Computed values

At the r2SCAN level, Ba₂Hg₃Sn in Cm, monoclinic shows an absorption cross section per particle volume (C_abs/V) for a small sphere immersed in water, 400 to 700 nm of 18 μm²/μm³ and an absorption cross section per particle volume (C_abs/V) for a small sphere immersed in water, 700 to 1350 nm of 4.3 μm²/μm³.

According to r2SCAN, TiNbVZn in P4mm, tetragonal has a ρλ figure of merit along the worst transport axis of 18.6 ×10⁻¹⁶ Ω m².

At the HSE06 level, Pd8In2S in Immm shows a calculated band gap including spin-orbit coupling of 0.00 eV.

At the r2SCAN+rVV10 level, CaAgBiSe₃ in P2₁/m, monoclinic shows an enthalpy of formation of -0.92 eV/atom.

At the r2SCAN level, Co2Ni in C2/m shows an intraband plasma frequency of 6.63 eV, a root-mean-square Fermi velocity of 4.32 ×10⁵ m/s, a bulk resistivity × electron mean free path of 7.24 ×10⁻¹⁶ Ω m², a minimum plasma frequency of 6.55 eV, a plasma frequency along the direction where it is highest of 6.71 eV and a ρ0λ along the best axis of 6.98 ×10⁻¹⁶ Ω m².

According to r2SCAN, NaPdNp₂S₄ in Cmcm, orthorhombic has a Na-site Vzz of 0.41 ×10²¹ V/m², a ηQ(Na) of 0.20, a Na quadrupolar coupling magnitude of 1.03 MHz and a position of the highest-frequency peak in the sodium NQR spectrum of 0.520 MHz.

At the r2SCAN level, Tl2ZnPdF6 in P4/mmm shows a 6s-projected electron count per Tl site in the occupied bands of 1.9, a VBM-referenced center of mass of the occupied Tl 6s partial DOS of -2.70 eV, a 6p-projected electron count per Tl site in the occupied bands of 0.4, a VBM-referenced center of mass of the occupied Tl 6p partial DOS of -4.07 eV, a 3d-projected electron count per Zn site in the occupied bands of 10 and a VBM-referenced center of mass of the occupied Zn 3d partial DOS of -4.65 eV.

At the r2SCAN+rVV10 level, Ag₃Br₃Cl₂ in Cm, monoclinic shows a cell volume per atom of 26.6 Å^3/atom.